* a-In-Zn-O (cation ratio In:Zn = 1:5), O atom (bonded to 2 In and 2 Zn; 3.22 Å from the defect) at an O vacancy holding one H (charge +1; as H on metal; the missing O was bonded to 4 Zn; nearest metals Zn at 1.9 Å, Zn at 2.0 Å, Zn at 2.1 Å, Zn at 2.1 Å and Zn at 3.5 Å): LAK on r2SCAN geometries (remark: such values missed their lab check; a learned potential made the glass) quadrupole coupling C_Q of ¹⁷O 2.63 MHz
* a-Ga-Zn-O (cation ratio Ga:Zn = 2:1), O atom (bonded to 2 Ga and 1 Zn; 2.99 Å from the defect) at an O vacancy (charge 0; the missing O was bonded to 3 Ga; nearest metals Ga at 1.5 Å, Ga at 1.9 Å, Ga at 2.2 Å, Ga at 3.1 Å and Zn at 3.4 Å): HSE06 on r2SCAN geometries (remark: such values missed their lab check; a learned potential made the glass; includes a lasting rearrangement of the glass) quadrupole coupling C_Q of ¹⁷O 5.99 MHz